Simulation summary

formula	space group	method	volume [Å³/atom]
monoclinic Sn$_{4}$Se$_{3}$S$_{3}$	P2/m	r2SCAN+D3(BJ)	24.5